GW (G0W0@r2SCAN) predicts that post-perovskite CaPtO3 has a calculated minimum direct energy gap of 3.092 eV. r2SCAN predicts that tetragonal Ba2Mg2AsSbF2 (P4mm, tetragonal) has an effective mass of electrons of 0.38 m_e. GW (G0W0@r2SCAN) gives triclinic W2MoSe3STe2 (P1, triclinic) (P1-ordered, unlike-pair fraction 38%) a calculated E_gap of 1.37 eV. r2SCAN gives triclinic ordered Cs2Sr0.5Ca0.5MgBi2 (P1, triclinic) a density of 4.935 g/cm3, a mean nearest-neighbour (NN) spacing of 3.373 angstrom, an a-axis lattice constant of 10.50 angstrom, a unit-cell parameter b of 10.51 angstrom and a c-axis lattice parameter of 10.73 angstrom. PBEsol predicts that cubic Zr3TiSe (Pm-3m, cubic) has a cell volume per atom of 23.7 Å^3/atom. PBEsol predicts that Hf4Pd2AgAu5 (I4mm) (I4mm order with 40% unlike pairs) has a cell volume per atom of 17.5 Å^3/atom. PET-OMat-S (machine-learned potential) gives orthorhombic Cu2ZnZrSe4 (Ama2, orthorhombic) a cell volume per atom of 21.8 Å^3/atom. HSE06 gives BaMg3Ge8O20 (Pm) a calculated minimum direct energy gap of 4.372 eV and an optical transition energy (median) of 12.24 eV. optPBE-vdW predicts that Rh5Ni (P-3m1) has a formation energy per atom of 0.02 eV per atom. PET-OMat-S (machine-learned potential) predicts that rhombohedral Mg2ScN (R-3m, rhombohedral) (constrained to the Mg2InN lattice) has a Hill shear modulus of 32.25 GPa, an aggregate Young's modulus Y (VRH) of 83.74 GPa, a second-order elastic constant C11 of 158.1 GPa, a second-order elastic constant C12 of 41.67 GPa, a second-order elastic constant C13 of 34.22 GPa and a second-order elastic constant C33 of 102.0 GPa. r2SCAN gives Li2CdTl (F-43m) an electronic density of states near the Fermi level (within about 0.2 eV) of 0.248 states/eV per atom and an average vF of 11.28 10⁵ m/s. BEEF-vdW gives triclinic C6H2B2Cl2O4 (P-1, triclinic) (remark: doubtful) an effective mass of electrons of 2.67 m_e. WC+SOC predicts that cubic HfGa12 (Fm-3m, cubic) has an electronic density of states near the Fermi level (within about 0.4 eV) of 0.415 states/eV per atom. SevenNet-l3i5 (machine-learned potential) gives In5GaP3Sb3 (Pmm2) a Hill shear modulus of 21.19 GPa, an aggregate Young's modulus Y (VRH) of 54.86 GPa, a Voigt-Reuss-Hill Poisson ratio ν_VRH of 0.294, a Vickers hardness (empirical model) of 3.200 GPa, a longitudinal acoustic velocity (polycrystalline average) of 3.792 km s⁻¹ and a transverse acoustic velocity vT in polycrystalline form of 2.048 km s⁻¹. HSE06 gives tetragonal ordered CaMg0.5Zn1.5Ag2 (P-4m2, tetragonal) (remark: without LO-TO splitting) a top zone-centre optical mode of 214 cm^-1. SCAN predicts that CaHfPb2O6 (P4mm) has a formation energy per atom of -2.32 eV per atom. HSE06 predicts that orthorhombic SrAuIn (Pnma, orthorhombic) (+1.5% isotropic strain within the (001) plane) has an electronic density of states near the Fermi level (within about 0.4 eV) of 0.400 states/eV per atom, an energy difference ΔE with respect to the unstrained lattice of 1.916 meV atom⁻¹ and an average in-plane stress (σxx + σyy)/2 (tensile > 0) of 0.770 GPa. GFN1-xTB (tight binding) gives trigonal AlB5N6 (P3m1, trigonal) a cell volume per atom of 6.8 Å^3/atom. HSE06 predicts that HgCd3S3Te (R3m) (on the lattice of HgZn3S3Te) has a calculated minimum direct energy gap of 0.300 eV. r2SCAN predicts that triclinic ordered Au2Si0.25Ge0.75S3 (P1, triclinic) (constrained to the Ag8SiGe3S12 lattice) has a calculated E_gap of 1.60 eV. PET-MAD-S 1.6 (machine-learned potential) gives La4Li4SiGe3 (C2) a min. optical phonon freq. at Γ (imag. as negative) of 42.86 cm^-1. BLYP predicts that tetragonal platinum tetrafluoride (I4_1md, tetragonal) (uniaxial [110] strain of +1.5%, laterally clamped) (remark: doubtful) has an effective mass of electrons of 4.32 m_e. MS2 predicts that trigonal W2Nb2CN (P3m1, trigonal) has an electronic density of states near the Fermi level (within about 0.2 eV) of 0.481 states/eV per atom. HSE06 predicts that tetragonal Fe4IrPdGe2 (P-4m2, tetragonal) (remark: doubtful: it relaxed to a cell whose proportions differ from the given one's by over 8%) has a formation energy per atom of -0.23 eV per atom. N12 gives monoclinic LiMgSc8Cd2Zn4 (P2/m, monoclinic) an electronic density of states near the Fermi level (within about 0.4 eV) of 1.020 states/eV per atom. PET-OMAD-S (machine-learned potential) predicts that Ir2NiCu2Al5 (Cm) (+1.5% biaxial strain in the (010) plane) has a cell volume per atom of 14.4 Å^3/atom. WC gives trigonal CGe8Si3 (P3m1, trigonal) an electronic density of states near the Fermi level (within about 0.4 eV) of 0.115 states/eV per atom. r2SCAN predicts that trigonal BaYCu2Pb2 (P-3m1, trigonal) has an a-axis lattice constant of 4.694 angstrom, a c-axis lattice parameter of 8.299 angstrom, a density of 8.051 g/cm3 and a mean nearest-neighbour (NN) spacing of 2.934 angstrom. HSE06 predicts that tetragonal Sr2CaPBi (P4/mmm, tetragonal) has a formation energy per atom of -1.04 eV per atom. r2SCAN-L predicts that tetragonal FeNi4Cd3 (P4/mmm, tetragonal) has an electronic density of states near the Fermi level (within about 0.2 eV) of 0.589 states/eV per atom, a spin polarization near the Fermi level of -32.26 % and a highest spin moment of any atom of 2.976 μB. PBEsol gives tetragonal Ti2Cu2Co2ZnAl (P-4m2, tetragonal) a second-order elastic constant C33 of 211.4 GPa, a second-order elastic constant C44 of 97.32 GPa, a Voigt-Reuss-Hill Poisson ratio ν_VRH of 0.341, a longitudinal acoustic velocity (polycrystalline average) of 5.935 km s⁻¹, a transverse acoustic velocity vT in polycrystalline form of 2.917 km s⁻¹ and an elastic Debye temperature θD of 420.6 K. MS2 gives monoclinic Ti2Rh2ZnGa (C2/m, monoclinic) (remark: doubtful: it includes the strain energy of another functional's geometry) a formation energy per atom of -0.66 eV per atom.